crystal  symmetry  case  functional  remark  result
AlH(Me-amd) adsorbed on Al-terminated Ni2Al3(10-11)  -  Me-amd: N,N'-dimethylacetamidinate  rev-vdW-DF2  -  C-C bond length of the adsorbed species 1.52 Å; intra-adsorbate Al–H bond length 1.60 Å
aqueous oxidation of the Si-Si bond of SiF-Si at a corner of a ten-atom cage cut from silicon and capped with H, as on a (111) face (a cluster model of silicon) by H2SO5  -  concerted oxidation pathway, 3 extra explicit waters, 1 mol L⁻¹ pre-associated etchant  ωB97M-V/SMD//B3LYP-D4  this method missed its lab check  gas-phase electronic contribution to ΔG‡ at 25 °C 177.7 kJ mol⁻¹; implicit-solvent correction to the activation free energy at 25 °C -121.8 kJ mol⁻¹; zero-point energy contribution to the Gibbs free energy of activation at 25 °C -0.7 kJ mol⁻¹; thermal contribution to the activation enthalpy (excluding zero-point energy) at 25 °C 0.4 kJ mol⁻¹; contribution of the entropy of activation to ΔG‡ at 25 °C (−TΔS‡) 57.4 kJ mol⁻¹
atomic I adsorbed on Al-terminated θ-CuAl2(001) precovered with 15.7 Al per nm²  -  supercell area of 1.46 nm²  rev-vdW-DF2  -  shortest I–Al bond length between adsorbate and surface 2.57 Å
a-In–Ga–Zn–O with cation ratio In:Ga:Zn = 1:3:2  -  Ga atom (bonded to 4 O; to 5 O without the defect; 2.97 Å from the defect) at interstitial H (charge -1; as H on metal; nearest metals Zn at 1.7 Å, Zn at 1.7 Å, Ga at 2.6 Å, Ga at 3.0 Å and Zn at 3.6 Å)  HSE06 on r2SCAN geometries  such values missed their lab check; a learned potential made the glass; usually not the lowest form at this charge  ⁷¹Ga quadrupolar coupling constant C_Q -21.0 MHz
Si2CN4  Aea2  vanadium (V, which isn't a vacancy) on Si's site  DD-RSH-CAM  less sure for a partly filled d or f shell; this method missed its lab check  (+/0) CTL above the VBM 1.48 eV; (+/0) CTL below the CBM 5.98 eV; (0/-) CTL above the VBM 2.97 eV; (0/-) CTL below the CBM 4.49 eV
WSe$_{2}$ (2H polytype, P63/mmc) containing 6.7×10²⁰ Cl atoms per cm³ on 2.08% of its Se lattice sites  -  non-SOC calculation, bulk layered phase, ordered array of charge-neutral dopants, undoped lattice constants from r2SCAN+rVV10  LAK on r2SCAN+rVV10 geometries  not checked against measurements  net magnetic moment per dopant 0.23 μ_B; μ(Cl) 0.01 μ_B; mag. moment on the atoms bonded to Cl 0.19 μ_B
a-GaZnO (Ga:Zn = 1:1)  -  Zn atom (bonded to 4 O; 3.83 Å from the defect) at an O vacancy holding one H (charge +1; as H on metal; the missing O was bonded to 2 Ga and 1 Zn; nearest metals Ga at 1.8 Å, Zn at 2.0 Å, Ga at 2.8 Å, Ga at 3.5 Å and Ga at 3.6 Å)  r2SCAN  not checked against measurements; a learned potential made the glass; without the cell's charged background, about 0.2 eV higher per unit of positive charge; with the core hole its sign may differ  initial-state Zn 1s core-level shift (CLS) from the mean Zn binding energy in the defect-free film -0.42 eV; Zn 1s BE shift (initial state only, same atom, defective minus pristine) -0.06 eV
a single Al adatom on Ti(0001) under 1.5% of biaxial tension  -  -  RPBE  not checked against measurements  ΔE$_{hop}$, easy direction 0.105 eV
additional N atom in a-Ti$_{35}$Al$_{15}$N$_{50}$  -  in one cell, at the most stable site, with nearby atoms Al 1.98, Al 2.01, Ti 2.13, Ti 2.38, Ti 2.46, Ti 2.69, Ti 2.70 Å away, without zero-point energy  RPBE on rescaled r2SCAN geometries  not checked against measurements; a learned potential made the glass  energy change per atom on dissolving from N$_{2}$ gas into the most stable site -1.40 eV
intermediate of the gas-phase ligand exchange Sc(acac)3 + BH3 → ScH(acac)2 + BH2OC(CH3)(CHC(CH3)(O))  -  singlet, with both the old and the new bonds; acac: acetylacetonate  ωB97X-D3(BJ)  -  d(B–O) for the bond formed by the reaction 1.56 Å; MBO of the B–O bond that forms in the reaction 0.56
polar orthorhombic HfO$_{2}$  Pca2$_{1}$, No. 29  H–Sr defect pair (H$_{i}$–Sr$_{Hf}$), charge 0, spin 1/2, about C1 symmetry, nucleus: Hf with 7 O at 2.01 to 2.27 Å, 3.99 Å from the atom with the most spin  r2SCAN on HSE06 geometries  this charge is never the stable one; the electron may be partly the host's own; the isotropic part lacks core polarization  ¹⁷⁷Hf isotropic hyperfine parameter a$_{iso}$ 18.1 MHz; dipolar ¹⁷⁷Hf hyperfine coupling constant T (A∥ = a$_{iso}$ + 2T) 4.96 MHz
gas-phase conversion of Ti(CH$_{3}$)Cl$_{3}$ to Ti(NH$_{2}$NH)Cl$_{3}$ via protonolysis by N$_{2}$H$_{4}$ with release of CH$_{4}$  -  -  PBE0-D3(BJ)//ωB97X-D3(BJ)  the same calculation in ωB97M-V missed its lab check on transition metals' reaction enthalpies  ΔH$_{rxn}$ at 298 K -156.1 kJ mol⁻¹
Al2Sc  Fd-3m  free-standing 0.62 nm thick (110) film, 5 atomic layers, both faces Al-terminated  PBEsol on rescaled r2SCAN geometries  functionals differ widely on its moments  density of states at the Fermi level 0.842 states/(eV atom)
Ge$_{4}$Se$_{3}$S  P$\bar{1}$, No. 2  Be on the Ge site (Be$_{Ge}$), chemically ordered alloy, 2i lattice site, coordination shell of 1 S and 2 Se with mean radius 2.53 Å  r2SCAN+rVV10 with HSE06 band edges  a lower state may be missing  only thermodynamically stable charge state 0.00 e
surface-hydroxylated (0001) α-Al$_{2}$O$_{3}$ (areal density of bridging OH = 15.3 nm⁻²)  -  Si atom (in C4H10O2Si; bonded to 2 O, and to 2 O of the surface) of the adsorbed product of the step O-H* + O-Si(OEt)3* → (O)2Si(OEt)2* + EtOH (earlier: Si(OEt)4 binds at O-H and loses OEt as EtOH), at a coverage of 0.73/nm²  HSE06 ΔSCF on r2SCAN+rVV10 geometries  its lab check passed, but had no case like this; the product may have lower forms  BE(Si 2p3/2) relative to E$_{vac}$ of the surface prior to adsorption (single-line experimental calibration) 106.43 eV
zinc-blende ZnS  -  P on the S site (P$_{S}$), total magnetic moment 0 μB for q = +3 and 1 μB for q = +2  HSE06  it has rearranged away from the named sites; one charge is never the lowest (negative U); such values missed their lab check  E$_{rel}$ (q = +2, from the q = +3 geometry) 2.26 eV